| crystal | symmetry | theory | E_f [eV per atom] |
|---|---|---|---|
| Nd3SiN | Pm-3m | GGA-PBEsol | -0.95 |